Computed values

DFT-LDA predicts that magnesium nitride chloride in R-3m has a 1/α at 30.4 nm (TDDFT) of 83.9 nm, a 1/α at 58.4 nm (TDDFT) of 20.5 nm, a R(30.4 nm) from TDDFT of 0.23 %, a R(58.4 nm) from TDDFT of 5.8 % and an optical penetration depth at 30.4 nm divided by that at 58.4 nm of 4.1.
DFT-LDA predicts that β-beryllium has a 1/α at 30.4 nm (TDDFT) of 456.4 nm, a 1/α at 58.4 nm (TDDFT) of 22.2 nm, a R(30.4 nm) from TDDFT of 0.37 % and a R(58.4 nm) from TDDFT of 12.0 %.
DFT-LDA gives V2CAs MAX phase a 1/α at 30.4 nm (TDDFT) of 17.9 nm, a 1/α at 58.4 nm (TDDFT) of 9.7 nm, a R(30.4 nm) from TDDFT of 0.49 % and a R(58.4 nm) from TDDFT of 28.7 %.
DFT-LDA predicts that TlBa4S5 in I4/m has a 1/α at 30.4 nm (TDDFT) of 62.2 nm, a 1/α at 58.4 nm (TDDFT) of 8.4 nm, a R(30.4 nm) from TDDFT of 0.39 %, a R(58.4 nm) from TDDFT of 9.0 % and an optical penetration depth at 30.4 nm divided by that at 58.4 nm of 7.4.
DFT-LDA gives NbRhSi in Pnma a 1/α at 30.4 nm (TDDFT) of 10.2 nm, a 1/α at 58.4 nm (TDDFT) of 9.1 nm, a R(30.4 nm) from TDDFT of 2.2 % and a R(58.4 nm) from TDDFT of 23.1 %.